{"compound": "Ga7AlAs8", "space_group": "F-43m", "system": "Sr on Ga's site, an ordered alloy, on the 24g site with 4 As neighbours at a mean 2.46 Å", "method": "DD-RSH-CAM", "nearest-neighbor Sr-As distance (charge state 0) [Å]": 2.82, "displacement of Sr from the lattice site in charge state 0 [Å]": 0.88, "nearest-neighbor Sr-As distance (charge state -1) [Å]": 2.83, "displacement of Sr from the lattice site in charge state -1 [Å]": 0.64}
{"compound": "InAl3As4", "space_group": "P-43m", "system": "Sr on In's site, an ordered alloy", "method": "DFT-HSE06", "nearest-neighbor Sr-As distance (charge state +1) [Å]": 2.90, "displacement of Sr from the lattice site in charge state +1 [Å]": 0.48, "nearest-neighbor Sr-As distance (charge state 0) [Å]": 2.88, "displacement of Sr from the lattice site in charge state 0 [Å]": 0.41, "nearest-neighbor Sr-As distance (charge state -1) [Å]": 2.85, "displacement of Sr from the lattice site in charge state -1 [Å]": 0.05}